Mo3WSe8 (#25), Bi incorporated on the Mo sublattice (site 2 of 3), site fraction 1/6 by PBE+D3(BJ) → computed E_gap (HOMO-LUMO) 0.000 eV
Mo2SeTe3 (#187) by rev-vdW-DF2 → computed largest energy gap near the Fermi level 0.331 eV, computed E_gap (HOMO-LUMO) 0.331 eV